Calculated properties

crystal & symmetry & system & functional & remark & result \\
\hline
Ca2PdAu3In2 & P3m1 & Ba substituting for Ca (14-fold site), 1 in 8 & DFT (PBEsol) & - & electronic density of states near the Fermi level (within about 0.4 eV) 0.428 states/eV per atom \\
Ca$_3$Ni$_4$In$_4$(001) surface & I$\bar{4}$3m, cubic & 7.7 Å film & DFT (PBEsol) & - & work function φ 4.2 eV \\
Pb$_7$S$_3$SeTe$_3$ & Cm, monoclinic & neutral lead monovacancy (site 6 of 7), 42-atom cell, from the pure elements & mBEEF & doubtful: it includes the strain energy of another functional's geometry & defect formation energy 2.0 eV \\
ReFe & Pmma, orthorhombic & - & PBEsol+DMFT & - & calculated bandgap 0.0 eV \\
Co$_3$Cu$_2$ & R$\bar{3}$m, rhombohedral & - & optB88-vdW & doubtful: it includes the strain energy of another functional's geometry & E$_{form}$ 0.1 eV per atom \\
Mg$_3$Ga(111) surface & Pm$\bar{3}$m, cubic & 12.4 Å film & DFT-LDA & doubtful & electronic density of states near the Fermi level (within about 0.2 eV) 0.409 states/eV per atom \\
Yb$_7$Au$_3$ & P6$_3$mc, hexagonal & substitutional calcium impurity at the ytterbium site (site 1 of 3), 1 in 28 & r2SCAN meta-GGA & doubtful & ΔE$_{sub}$ 0.2 eV \\
Ca$_3$Sn & P6$_3$/mmc, hexagonal & neutral tin monovacancy, 24-atom cell & DFT (PBEsol) & - & electronic density of states near the Fermi level (within about 0.4 eV) 0.664 states/eV per atom \\
Ni$_2$InTe(010) surface & Pbcm, orthorhombic & 10.2 Å film & r2SCAN meta-GGA & - & surface formation energy 0.8 J/m2 \\
Ga$_5$NPAs$_3$(100) surface & Imm2, orthorhombic & 7.6 Å film & HISS & - & conduction band minimum below the vacuum level 4.2 eV \\
NiAgRuCu$_2$Al$_5$ & Cm, monoclinic & - & revTPSS & - & electronic density of states near the Fermi level (within about 0.4 eV) 0.354 states/eV per atom \\
monoclinic PbSeO$_4$(001) surface & - & 7.0 Å film & DFT (PBEsol) & - & conduction band minimum below the vacuum level 4.3 eV \\